GGA-PBEsol predicts that KCuCl2 (I-42d) has a lowest optical phonon at the zone centre (negative if imaginary) of 50.36 cm⁻¹, a mean electronic relative permittivity of 3.475 and a long-wavelength refractive index (mean over directions) of 1.864.